Computed values

SiO2 (amorphous, 4.1 surface OH per nm²), adsorbed product of the step O-H* + O-SiHCl2* → (O)2SiHCl* + HCl (earlier: SiHCl3 binds at O-H and loses Cl as HCl), at a coverage of 0.69/nm² | r²SCAN on r²SCAN+rVV10 geometries (remark: one small patch, and a learned potential made the glass; the surface is metastable, as it has a lower form; the product may have lower forms) | shift of the vacuum level by the adsorbate (relative to the adsorbate-free surface): 0.21 eV
hydroxylated (-111) face of monoclinic-phase HfO2 bearing 2.3 terminal and 2.3 bridging OH groups per square nanometer, adsorbed product of the step O-H* + AlEt3 → O-AlEt2* + C2H6, at a coverage of 0.76/nm² | r²SCAN on r²SCAN+rVV10 geometries (remark: the product may have lower forms) | shift of the vacuum level by the adsorbate (relative to the adsorbate-free surface): -0.02 eV